DFT results

A Zn atom (bonded to 4 O; 3.87 Å from the defect) at an O vacancy holding one H (charge -1; as H on metal; the missing O was bonded to 4 In; nearest metals In at 1.9 Å, In at 2.2 Å, In at 2.3 Å, In at 2.7 Å and Zn at 2.9 Å) in amorphous In-Zn oxide (In:Zn = 1:2) was studied in HSE06 on r2SCAN geometries (remark: such values missed their lab check; a learned potential made the glass; it may ionize in a larger cell; metals trap two of the electrons, and in HSE06 such forms are almost never as stable as charge +1), where its ⁶⁷Zn quadrupole coupling C_Q (eQV_zz/h) equals -17.7 MHz.
Within DFT-r2SCAN, a Zn atom (bonded to 4 O; 2.90 Å from the defect) at an O vacancy (charge +2; the missing O was bonded to 3 In; nearest metals In at 1.9 Å, In at 2.1 Å, In at 2.6 Å, Zn at 2.9 Å and Zn at 3.3 Å) in amorphous In-Zn oxide (In:Zn = 1:1) (remark: such values missed their lab check; a learned potential made the glass) is found to have a ⁶⁷Zn quadrupole coupling C_Q (eQV_zz/h) of 22.0 MHz and an EFG tensor asymmetry of 0.47.
A Zn atom (bonded to 4 O; to 5 O without the defect; 1.90 Å from the defect) at an O vacancy (charge 0; the missing O was bonded to 1 In and 3 Zn; nearest metals Zn at 1.7 Å, Zn at 1.9 Å, In at 2.0 Å, Zn at 2.5 Å and Ga at 3.5 Å) in amorphous InGaZnO4 was studied in HSE06 on r2SCAN geometries (remark: such values missed their lab check; a learned potential made the glass; it may ionize in a larger cell), where its ⁶⁷Zn quadrupole coupling C_Q (eQV_zz/h) equals 30.4 MHz.
Within DFT-r2SCAN, a Zn atom (bonded to 4 O; 3.80 Å from the defect) at an O vacancy holding two H (charge 0; as two H on metals; the missing O was bonded to 4 In; nearest metals In at 2.1 Å, In at 2.2 Å, In at 2.7 Å, In at 3.0 Å and In at 3.5 Å) in In-Zn-O in the amorphous phase (In:Zn at. ratio 2:1) (remark: such values missed their lab check; a learned potential made the glass; the structure isn't a minimum in HSE06) is found to have a ⁶⁷Zn quadrupole coupling C_Q (eQV_zz/h) of -15.0 MHz and an EFG tensor asymmetry of 0.49.